{"formula": "NpAu2Ge2", "sg": "Fmmm, orthorhombic", "xc": "MACE-MPA-0 (machine-learned potential)", "remark": "not the ground state", "volume [Å3/atom]": 20}
{"formula": "Sc3Ge2", "sg": "R-3, rhombohedral", "case": "Ta_Sc center (13-fold site), 1/18 substitution", "xc": "DFT-r2SCAN", "density of states within about 0.4 eV of the Fermi energy [states/eV per atom]": 0.639}
{"formula": "TiNbNi", "sg": "Ima2, orthorhombic", "xc": "optB88-vdW", "remark": "doubtful: it includes the strain energy of another functional's geometry", "ΔHf [eV/atom]": -0.3}
{"formula": "IrP2 (010) surface", "sg": "P2_1/c, monoclinic", "case": "t_film = 14.5 Å", "xc": "DFT-r2SCAN", "WF [eV]": 5.1}
{"formula": "BaSrPbGe", "sg": "C2, monoclinic", "xc": "DFT-r2SCAN", "density of states within about 0.4 eV of the Fermi energy [states/eV per atom]": 0.372}
{"formula": "HfNbPd", "sg": "P4/nmm", "case": "(100) surface, 6.8 Å film", "xc": "DFT-HSE06", "theoretical band gap Eg [eV]": 0.0}
{"formula": "Cd3Hg3S4Se2", "sg": "P3m1, trigonal", "case": "neutral V_Se center (next to 4 Hg), 36 atoms per supercell, pure elements as reference", "xc": "PET-OMat-S (machine-learned potential)", "energy of formation [eV]": 1.5}
{"formula": "Mo3S4", "sg": "R-3, rhombohedral", "case": "Nb_Mo center, 1/12 substitution", "xc": "PET-OMat-S (machine-learned potential)", "ΔE_sub [eV]": -0.4}